Calculated properties

[HSE06 hybrid DFT] MgZn4Se3Te2 in R3m: theoretical smallest direct gap = 1.557 eV